Simulation summary

- tetragonal Na₂CAs₂ in No. 139: PET-MAD-S 1.6 (machine-learned potential) (remark: without LO-TO splitting) top optical phonon 1004 cm⁻¹